{"formula": "tetragonal HfTa₄Fe₅", "sg": "P4/mmm", "xc": "r2SCAN", "CIELAB lightness": 78, "a*": 0.00, "b*": 0.00, "C* (CIELAB color)": 0.00}
{"formula": "rhombohedral K₂Cd(SeO₃)₂", "sg": "R3̄m", "xc": "r2SCAN + SOC", "valence-band spin splitting [meV]": 0.00, "valence-band spin-splitting constant [eV Å]": 0.00, "magnitude of the conduction-band spin splitting [meV]": 0.00, "spin-splitting coefficient α for conduction electrons [eV Å]": 0.00}
{"formula": "hexagonal La₅Sn₃P", "sg": "P6₃/mcm", "xc": "HSE06", "bandgap calculated with spin–orbit coupling (SOC) [eV]": 0.00}
{"formula": "monoclinic SmNi₂B₂", "sg": "C2/c", "xc": "r2SCAN", "unscreened free-electron (Drude) plasma energy [eV]": 3.37, "lowest unscreened intraband plasma energy over electric-field directions [eV]": 2.70, "energy of the lowest-lying plasmon [eV]": 16.20, "solar absorptance α_s (opaque) [%]": 45, "fraction of daylight transmitted by a 10-nm-thick film [%]": 28, "width of the hyperbolic frequency range [eV]": 0.00}